Computed values

compound & case & method & remark & result \\
\hline
H-saturated Si(100)-(2×1) dimer surface, one H per dimer atom & reaction Si-H* + SiMe3(OMe) → Si-SiMe3* + MeOH (ligand exchange on a hydrogen-ended surface), 1.18 nm² slab cell & r²SCAN+rVV10 & not checked against measurements & activation barrier (from the adsorbed state) 1.98 eV; transition-state energy (relative to the separated reactants) 1.64 eV; reverse barrier (from the adsorbed products) 1.25 eV; overall barrier (largest rise from any state to a later one, desorption included) 1.98 eV \\
amorphous HfO2 with 6.7 OH/nm² & reaction C3H9Si* + H2O → C3H10OSi + H* at a full inhibitor layer of (diethylamino)trimethylsilane (bound by SiMe3(NEt2) + H* → SiC3H9* + C4H11N; 2.5 per nm²), lateral cell area: 1.19 nm² & r²SCAN+rVV10 & this method missed its lab check on layers' densities and losses; one patch of a glass that a learned potential made & activation barrier (from the adsorbed state) 1.97 eV; transition-state energy (relative to the separated reactants) 1.16 eV; reaction energy (from the separated reactants to the adsorbed products) -0.41 eV; reaction energy (from the separated reactants to the separated products) 0.42 eV; desorption energy of the gaseous product 0.83 eV \\
α-cristobalite SiO2(101) with 4.9 F per nm² & ligand transfer F* + In(CH3)3 → CH3* + InF(CH3)2, which hands CH3 to a top Si atom (originally bonded to 3 O and 1 F), 1.63 nm² cell & HSE06-D3(BJ)//r²SCAN+rVV10 & r2SCAN+rVV10 missed its lab check on barriers & activation barrier (from the adsorbed state) 0.92 eV; transition-state energy (relative to the separated reactants) 0.43 eV; reverse barrier (from the adsorbed products) 1.11 eV; overall barrier (largest rise from any state to a later one, desorption included) 0.92 eV \\
otherwise H-saturated Si(110) & reaction Si2H5* → SiH* + SiH4(g) (elimination from an adsorbed fragment; the group's SiH3 leaves with one of its own H atoms) at two bonded surface atoms (Ge-Si2H5 and Ge-H), 1.25 nm² slab cell & rev-vdW-DF2//r²SCAN+rVV10 & not checked against measurements; no saddle was found & activation barrier 1.81 eV \\
clean (110)-oriented RuO2 surface & reaction aniline → NHPh* + H* (by N-H scission), lateral cell area: 1.18 nm² & rev-vdW-DF2//r²SCAN+rVV10 & r2SCAN+rVV10 missed its lab check on barriers; its electronic state is in doubt; r2SCAN+rVV10's magnetism here may be an artefact & activation barrier (from the adsorbed state) 0.32 eV; transition-state energy (relative to the separated reactants) -1.99 eV \\
Ge(100)-(2×1) with H-Ge-Ge-H surface dimers (one H per dimer atom) & reaction Ge-H* + BuSH → Ge-SBu* + H2 (BuSH = butanethiol), lateral cell area: 1.28 nm² & r²SCAN+rVV10 & this method missed its lab check on barriers & activation barrier (from the adsorbed state) 1.67 eV; transition-state energy (relative to the separated reactants) 1.28 eV \\
β-Si3N4(0001) with mixed NH2 (6.0 per nm²) and NH (6.0 per nm²) termination & reaction N-H* + W(NtBu)2(NMe2)2 → N-W(NtBu)2(NMe2)* + HNMe2 (first ligand exchange), 1.50 nm² slab cell & r²SCAN+rVV10 & this method missed its lab check on barriers & activation barrier (from the adsorbed state) 0.90 eV; transition-state energy (relative to the separated reactants) 0.07 eV; reverse barrier (from the adsorbed products) 0.69 eV; overall barrier (largest rise from any state to a later one, desorption included) 0.90 eV \\
bare W(110) surface & reaction C4H10N* → C4H8 + NH2* at a full inhibitor layer of butylamine (bound by BuNH2 → C4H10N* + ½ H2; 6.1 per nm²), lateral cell area: 1.48 nm² & rev-vdW-DF2//r²SCAN+rVV10 & r2SCAN+rVV10 missed its lab check on layers' densities and losses & activation barrier 1.73 eV; largest barrier from a minimum on the path itself 1.79 eV; reaction energy (to the adsorbed products) 1.63 eV; reaction energy (to the separated products) 1.71 eV; desorption energy of the gaseous product 0.08 eV \\
organosilicate glass (SiCOH) with 25% of its bridges as Si-CH2-Si (Si32C16O48H32 model) & reaction Si-C + H2O → Si-OH + H-C of one molecule with one Si-C bond, at the bond with the lowest TS energy found & rev-vdW-DF2 on r²SCAN+rVV10 geometries & barely checked against measurements; the glass is a bond-switching model; probably about 0.2 eV too low, to judge by coupled cluster on molecules & activation barrier (from the molecule's lowest state beside the bond) 2.03 eV \\
amorphous Al2O3 with 7.2 OH/nm² & reaction C2F3O2* + H* → CF3COOH at a full inhibitor layer of CF3COOH (bound by CF3COOH + OH* → C2O2F3* + H2O; 3.6 per nm²), lateral cell area: 1.11 nm² & r²SCAN+rVV10 & this method missed its lab check on layers' densities and losses; one patch of a glass that a learned potential made; the slab has a lower form & activation barrier 0.89 eV; reaction energy (to the adsorbed products) 0.78 eV; reaction energy (to the separated products) 1.71 eV; desorption energy of the gaseous product 0.93 eV \\
AlN(10-10), outermost Al atoms each bonded to one OH, outermost N atoms each bonded to one H & reaction O-H* + MoO2Cl2 → O-MoO2Cl* + HCl (first ligand exchange), 0.93 nm² slab cell & r²SCAN+rVV10 & this method missed its lab check on barriers & activation barrier (from the adsorbed state) 0.96 eV; transition-state energy (relative to the separated reactants) -0.63 eV; reverse barrier (from the adsorbed products) 0.15 eV; overall barrier (largest rise from any state to a later one, desorption included) 1.12 eV \\